| Formula | Symmetry | Case | Method | Remark | ²⁷Al Fermi contact coupling A_iso [MHz] | Axial part b of the aluminum-27 hyperfine interaction (A∥ = A_iso + 2b) [MHz] |
|---|---|---|---|---|---|---|
| α-aluminium oxide | #167 | point defect Cu_Al, charge 0, spin 1, about C3 symmetry, nucleus: Al with 6 O at 1.84 to 1.98 Å, 3.24 Å from the atom with the most spin, mean of 3 alike | DD-PBE0 on HSE06 geometries | the isotropic part lacks core polarization | -1.79 | 0.47 |
| aluminium nitride | - | point defect C_i, charge +3, spin 1/2, about C3v symmetry, nucleus: Al with 4 N at 1.86 to 2.01 Å, 2.45 Å from the atom with the most spin, mean of 3 alike | PBEsol on HSE06 geometries | this charge is never the stable one; a lower, rearranged state exists; the isotropic part lacks core polarization | 27.9 | -0.87 |